DFT results

| Compound | Symmetry | Method | Result |
|---|---|---|---|
| boron monosulfide | Fmm2 | vdW-DF3-opt1 | volume 14 Å³/atom |
| SrHfP2O8 | P-3m1 | PET-OMat-S (machine-learned potential) | bulk modulus 71 GPa |